{"formula": "Bi3SbSeTe5", "sg": "Cm", "case": "sheet, 3 layers", "xc": "optB88-vdW", "remark": "doubtful", "electron affinity χ [eV]": 4.38}
{"formula": "(001)-oriented Si4 Ti1 Zr1 surface", "sg": "C2/m", "case": "7.2 Å thick", "xc": "PET-OMat-S (machine-learned potential)", "surface formation energy [J m⁻²]": 1.56}